Q: What does r2SCAN give for F at the Rh Σ3 (112)[1$\bar{1}$0] symmetric tilt GB (fcc) (substitutional at a Rh site 3.6 Å from the GB plane, one solute per 0.71 nm²) (remark: this method missed its lab check)?
A: The energy change on moving the solute from a substitutional site in bulk Rh to the segregation site is -0.28 eV.